DFT results

At the r²SCAN level, orthorhombic ordered Ga₀.₇₅Al₀.₂₅P₀.₅As₀.₅ (Pmm2) shows a computed bandgap energy of 1.56 eV.
At the LDA level, L10 NiPd shows a computed bandgap energy of 0.00 eV.
At the HISS level, monoclinic ordered YAgSe₁.₅S₀.₅ (Cm) (at 4 GPa) shows a computed bandgap energy of 2.76 eV.
At the PBEsol level, Zr2NTe (P63/mmc) shows a computed bandgap energy of 0.00 eV.
At the PBEsol level, cubic Cs₂LiMoF₆ (Fm3̄m) shows a computed bandgap energy of 1.87 eV.
At the optPBE-vdW level, HfLi (P4/nmm) shows a computed bandgap energy of 0.00 eV.
At the r2SCAN+rVV10 level, GeTiS2Se2 (P3m1) shows a computed bandgap energy of 0.00 eV.
At the r²SCAN level, monoclinic YMoO₄ (C2/c) shows a computed bandgap energy of 0.00 eV.
At the HSE06 level, hexagonal Sc₂AsSe (P6₃/mmc) (using the Sc₂AsTe cell parameters) shows a computed bandgap energy of 0.00 eV.
At the HSE06 level, orthorhombic MgSiO₃ (Ibam) (+3.38% shear deformation between [001] and [010]) shows a computed bandgap energy of 6.11 eV. When unstrained MgSiO3 (enstatite, Pbca) is measured, the band gap is 8.8 eV (300 K, normal-incidence specular reflectance).
According to N12-SX, cubic MgLaYAl (F4̄3m) has a computed bandgap energy of 0.00 eV.
At the GW (G₀W₀@HSE06) level, LiNbO3-type MgTiO₃ shows a computed bandgap energy of 5.85 eV. Experiment gives MgTiO3 (geikielite, R-3) a band gap of 3.7 eV.
At the TM level, Ta3RhPt2 (P4/mmm) shows a computed bandgap energy of 0.00 eV.
At the AM05 level, tetragonal BaCa₄Cd (P4/mmm) (under biaxial strain of -1.5% in the (001) plane) shows a computed bandgap energy of 0.00 eV.
At the HSE06 level, c-BN (under biaxial strain of +0.8% in the (110) plane) shows a computed bandgap energy of 5.83 eV. When unstrained BN (cubic, F-43m) is measured, the band gap is 6.4 eV.
According to HISS, BaPt2As (I-42d) (at 1 GPa) has a computed bandgap energy of 0.00 eV.
At the Hartree-Fock+SOC level, Ti3N2O3 (Cmcm) shows a computed bandgap energy of 10.67 eV.
According to WC, trigonal In₂Se (P3̄m1) (using the In₂Te cell parameters) has a computed bandgap energy of 0.00 eV.
According to HSE06, Li2TeF6 (P-31m) has a computed bandgap energy of 5.48 eV.
According to DD-PBE0, monoclinic ordered Sn₀.₅Ge₀.₅Se₀.₅Te₀.₅ (P2₁/m) (uniaxial [010] strain of -1%) (remark: doubtful: the step to a band edge, which was taken from another method's bands, may not hold here) has a computed bandgap energy of 0.51 eV.
According to MS1, KNaRbIrH6 (F-43m) has a computed bandgap energy of 3.90 eV.
At the TPSSh level, BaSb2Al2O7 (R32) (-1.2% uniaxial strain along [11-20]) shows a computed bandgap energy of 4.14 eV.
At the HSE06 level, orthorhombic Pb₃CaTe₄ (Cmmm) shows a computed bandgap energy of 1.28 eV.
According to LDA, tetragonal Ti₂V₂NiZn (I4̄m2) has a computed bandgap energy of 0.00 eV.
At the HISS level, La2Ag2SbP (P-6m2) shows a computed bandgap energy of 0.00 eV.
At the r²SCAN level, monoclinic Ta₂Se₅ (C2/m) shows a computed bandgap energy of 0.00 eV.
According to TASK, cubic IrBiTe (P2₁3) has a computed bandgap energy of 0.70 eV.
According to optB88-vdW, trigonal WTiSe₃Te (P3m1) (under biaxial strain of -4.5% in the (0001) plane, other dimensions fixed) has a computed bandgap energy of 0.00 eV.
According to HSE06, CdZn5O6 (Pmm2) has a computed bandgap energy of 2.00 eV.
According to WC, trigonal Ga₂AlAs₃ (P3m1) (under biaxial strain of +2.4% in the (0001) plane) has a computed bandgap energy of 0.33 eV.
At the HSE06 level, monoclinic B₂AsP (Cm) shows a computed bandgap energy of 1.75 eV.
According to HSE06, monoclinic Pt₂Si₂SO₅ (Cm) has a computed bandgap energy of 2.24 eV.